{"formula": "wurtzite gallium nitride", "sg": "P6_3mc", "case": "complex of a Sc-on-Ga substitution and the F interstitial (Sc_Ga–F_i), charge 0, spin 1/2, about Cs symmetry, nucleus: Ga with 4 N at 1.89 to 1.96 Å, 1.89 Å from the atom with the most spin", "xc": "PBEsol on HSE06 geometries", "remark": "this charge is never the stable one", "⁶⁹Ga nuclear quadrupole coupling eQV_zz/h [MHz]": 17.6, "net spin within the atom's Voronoi cell [electrons]": 0.001}